Computed values

aluminum niobium carbide (AlNbC2) (P3m1), lattice fixed to that of AlVC2 | PBEsol | density of states within about 0.4 eV of the Fermi level: 0.194 states/eV per atom
SrScZnTaO6 (F-43m) | PBE | volume: 13 Å³/atom
Ni-Sc compound NiSc (Pm-3m), lattice fixed to that of NiTi | r2SCAN | net magnetic moment: 0.0 μB/atom
ε-W2C, -2.25% equibiaxial strain in (0001), other strain components zero | PET-OMAD-S (machine-learned potential) | energy relative to the unstrained cell: 28.02 meV/atom | mean in-plane stress, positive in tension: -17.02 GPa
InGaPAs (R3m), +0.75% biaxial strain in the (0001) plane | LDA | energy relative to the unstrained cell: 1.087 meV/atom | mean in-plane stress, positive in tension: 1.049 GPa
palladium iridium platinum germanide (Pd3IrPt2Ge3) (Pm), +3% (010) biaxial strain | r2SCAN (remark: doubtful) | energy relative to the unstrained cell: 12.96 meV/atom
iron cadmium oxide (Fe5CdO8) (F-43m) | SevenNet-l3i5 (machine-learned potential) | bulk modulus: 147 GPa
PbBr2 (Pnma), -2% uniaxial strain along [100] | rev-vdW-DF2 | volume: 36 Å³/atom
WMo2VS8 (P3m1) | r2SCAN | density of states within about 0.4 eV of the Fermi level: 0.098 states/eV per atom | spin polarisation near the Fermi level: -38.84 % | largest spin moment on one atom: 0.911 μB
orthorhombic La2Ti2O7 (Cmc2_1), -2.25% equibiaxial strain in (001), other strain components zero | PBE | mean distance to the nearest neighbour: 1.963 Å | shortest distance from La to its first shell of neighbours: 2.383 Å | longest distance from La to its first shell of neighbours: 2.811 Å
TiSi2O6 (C2), +0.5% (100) biaxial strain | PBEsol | longest distance from Ti to its first shell of neighbours: 1.806 Å | strain normal to the (100) plane: -0.131 %
BaCaMgTeO6 (F-43m) | PBEsol | volume: 13 Å³/atom
Zn2As2O7 (C2/m), +2.4% (010) biaxial strain | PBE | lattice constant a: 6.939 Å | lattice constant b: 8.396 Å | lattice constant c: 4.992 Å | density: 4.637 g/cm³ | mean distance to the nearest neighbour: 1.779 Å | shortest distance from As to its first shell of neighbours: 1.711 Å
platinum silicide (Pt2Si3) (P6_3/mmc), +2.4% (0001) biaxial strain | PBE | lowest optical phonon at the zone centre (negative if imaginary): -34.36 cm⁻¹
LuAgAs4O12 (P-1) | PET-MAD-S 1.6 (machine-learned potential) | bulk modulus: 43 GPa
VNbCN (P-6m2) | PBEsol | formation energy: -0.8 eV/atom
gallium aluminum phosphide (Ga2AlP3) (Cc), uniaxial [001] strain of +2.25% | PBEsol | energy relative to the unstrained cell: 4.073 meV/atom | uniaxial stress, positive in tension: 2.956 GPa
TaTiSi (P3212) | PET-OMat-S (machine-learned potential) | elastic constant C44: 71.16 GPa | Poisson's ratio (Hill average): 0.281 | longitudinal speed of sound in a polycrystal: 5.596 km/s | transverse speed of sound in a polycrystal: 3.086 km/s | elastic Debye temperature: 406.0 K
InBP2 (R3m), +1.2% (0001) biaxial strain | PET-OMAD-S (machine-learned potential) | energy relative to the unstrained cell: 2.300 meV/atom | mean in-plane stress, positive in tension: 1.705 GPa
BaSrW2O8 (I-4) | PBEsol | lattice constant a: 5.534 Å | lattice constant c: 12.23 Å | density: 6.390 g/cm³ | mean distance to the nearest neighbour: 1.938 Å
aluminum chloride (AlCl3) (R-3c) | AM05 | bulk modulus: 36 GPa
ordered Ta0.5Nb0.5N (Imm2) | PET-OMat-S (machine-learned potential) | bulk modulus: 331 GPa
yttrium scandium aluminum nitride (YScAlN3) (Imm2), -1% (010) biaxial strain | PBEsol | calculated band gap: 0.5 eV
Fe (Im-3m) | PBE | net magnetic moment: 2.0 μB/atom; vs measured: saturation moment per atom = 2.22 μB (ground state)